Task: estimate the PBEsol result for $\mathrm{Sb_{Pb}}$ (site 3 of 4) in Pb$_4$SeTe$_3$ [Pm] (1 in 16).
Answer: ΔE$_{sub}$ 1.11 eV

Q: What does vdW-DF2 give for O substituting for P (site 3 of 3) in In4P2AsSb [Pmm2] (1 in 8) (remark: doubtful: it includes the strain energy of another functional's geometry)?
A: The ΔE$_{sub}$ is -1.56 eV.

Q: What does PBEsol give for $\mathrm{Sc_{Zr}}$ in MAX-phase Zr$_2$InN (1 in 16)?
A: The ΔE$_{sub}$ is -0.27 eV.

Q: What does PBEsol give for $\mathrm{Ag_{Hg}}$ in HgZn$_3$S$_4$ [P$\bar{4}$3m] (1 in 4)?
A: The ΔE$_{sub}$ is 0.91 eV.

Q: What does HSE06 give for $\mathrm{Ca_{Mg}}$ in rock salt magnesium selenide [Fm$\bar{3}$m] (1 in 27)?
A: The ΔE$_{sub}$ is -1.36 eV.

Q: What does HSE06 give for $\mathrm{F_{O}}$ in Al$_2$CO (aluminum monoxycarbide) [I$\bar{4}$2d] (1 in 8) (remark: doubtful: it includes the strain energy of another functional's geometry)?
A: The ΔE$_{sub}$ is 2.75 eV.

Q: What does MS-B86bl give for $\mathrm{Bi_{Te}}$ in YAsTe [Pnma] (1 in 8) (remark: doubtful: it includes the strain energy of another functional's geometry)?
A: The ΔE$_{sub}$ is 1.67 eV.

Q: What does r²SCAN give for $\mathrm{Ag_{Au}}$ (next to 6 Au and 4 Pt) in CaPt$_4$Au$_8$ [C2/m] (1 in 16)?
A: The ΔE$_{sub}$ is 0.02 eV.

Q: What does PET-OMAD-S (machine-learned potential) give for Sb substituting for Pt in TiSnPt2Se8 [P-1] (1 in 4) (remark: doubtful: it includes the strain energy of another functional's geometry)?
A: The ΔE$_{sub}$ is 0.61 eV.

Q: What does PET-OMat-S (machine-learned potential) give for $\mathrm{Sb_{Te}}$ in Cu$_2$CdSiS$_2$Te$_2$ [Fmm2] (1 in 8)?
A: The ΔE$_{sub}$ is 0.84 eV.

Task: estimate the AM05 result for $\mathrm{Hg_{Ag}}$ in NaAg$_3$TiTe$_4$ [P$\bar{4}$3m] (1 in 12) (remark: doubtful: it includes the strain energy of another functional's geometry).
Answer: ΔE$_{sub}$ 0.64 eV

Task: estimate the LDA result for $\mathrm{Ca_{Cd}}$ in chalcopyrite cadmium germanium arsenide (1 in 10) (remark: doubtful: it includes the strain energy of another functional's geometry).
Answer: ΔE$_{sub}$ -1.12 eV

Task: estimate the PBEsol result for $\mathrm{In_{Mg}}$ in alpha-magnesium sesquicarbide (1 in 16).
Answer: ΔE$_{sub}$ 2.82 eV

Task: estimate the MACE-MPA-0 (machine-learned potential) result for $\mathrm{Al_{Si}}$ (site 1 of 4) in SnSi$_4$C$_5$ [Cm] (1 in 12).
Answer: ΔE$_{sub}$ 0.22 eV

Task: estimate the r2SCAN+D3(BJ)-ATM result for Al substituting for Mg (site 2 of 2) in Mg5Zn3O8 [I4/mmm] (1 in 10).
Answer: ΔE$_{sub}$ 1.86 eV

Q: What does LDA give for $\mathrm{Pb_{Y}}$ in YB$_6$ (yttrium hexaboride) [Pm$\bar{3}$m] (1 in 8) (remark: doubtful: it includes the strain energy of another functional's geometry)?
A: The ΔE$_{sub}$ is 4.56 eV.

Task: estimate the HSE06 result for $\mathrm{S_{N}}$ in W$_2$N (ditungsten nitride) [P6$_3$/mmc] (1 in 8).
Answer: ΔE$_{sub}$ 1.83 eV

Task: estimate the PBEsol result for $\mathrm{Rh_{Ge}}$ in lithium niobate-type zinc metagermanate (1 in 8).
Answer: ΔE$_{sub}$ 3.37 eV

Q: What does rVV10 give for Hf substituting for W in TiWCo3Al3 [P-4m2] (1 in 4) (remark: doubtful: it includes the strain energy of another functional's geometry)?
A: The ΔE$_{sub}$ is -1.09 eV.

Task: estimate the PBEsol result for $\mathrm{Fe_{Mg}}$ in Ba$_2$MgRuO$_6$ [Fm$\bar{3}$m] (1 in 4) (remark: not the ground state).
Answer: ΔE$_{sub}$ 2.86 eV

Task: estimate the r²SCAN result for $\mathrm{Ag_{Hg}}$ in HgZn$_3$Te$_4$ [Pmn2$_1$] (1 in 4) (remark: doubtful).
Answer: ΔE$_{sub}$ 0.60 eV

Q: What does r2SCAN-L give for $\mathrm{Sb_{Si}}$ (site 4 of 4) in NbW$_3$Si$_8$ [P4/mmm] (1 in 32) (remark: doubtful: it includes the strain energy of another functional's geometry)?
A: The ΔE$_{sub}$ is 1.55 eV.

Q: What does SevenNet-l3i5 (machine-learned potential) give for Br substituting for S in Ag2HgGeSTe3 [Cm] (1 in 4)?
A: The ΔE$_{sub}$ is -0.33 eV.

Q: What does MACE-MPA-0 (machine-learned potential) give for $\mathrm{Cu_{Pt}}$ in Ru$_2$PtGa$_4$ [I4/mmm] (1 in 4)?
A: The ΔE$_{sub}$ is 1.05 eV.